| Compound | Space group | Theory | Theoretical energy gap [eV] |
|---|---|---|---|
| cubic Laves phase SrPd2 | Fd-3m | r2SCAN | 0.00 |